Calculated properties

HSEsol gives a (001)-oriented LaRh4Sn6 surface in I-42m (9.6 Å film) (remark: doubtful: it includes the strain energy of another functional's geometry) an E_surf of 1.28 J m⁻².